- CsNa₂BO₃(100) surface (Pmmn), 5.9 Å thick film: HSE06@PBE calculated band gap 3.18 eV
- SnGeO4 (Cmmm), (100) surface, 6.5 Å film: WC calculated band gap 0.84 eV
- Zn₂SeTe(112̄0) surface (P3m1), 4.1 Å thick film: hybrid DFT (HSE06) calculated band gap 3.66 eV [measured: bulk ZnSe0.5Te0.5 (alloy, F-43m): band gap = 2.12 eV]
- Ga₂PAs (Cm): GW (G0W0@PBE) calculated band gap 1.63 eV [measured: GaP0.5As0.5 (alloy, F-43m): band gap = 2.05 eV]